DFT results

| crystal | space group | case | method | remark | lowest Γ-point phonon frequency excluding acoustic modes (imaginary reported as negative) [cm^-1] |
|---|---|---|---|---|---|
| CaCdF4 | P4/mmm | -0.8% biaxial strain in the (100) plane | DFT (PBE) | doubtful | 83.87 |
| Zn2HgCdS4 | No. 156 | -3% biaxial strain in the (0001) plane, other dimensions held | DFT (PBE) | - | 21.30 |
| In4PSb3 | No. 156 | - | PBE+D3(BJ) | - | 25.29 |
| Al8SrBa | No. 65 | - | MACE-MPA-0 (machine-learned potential) | - | 69.59 |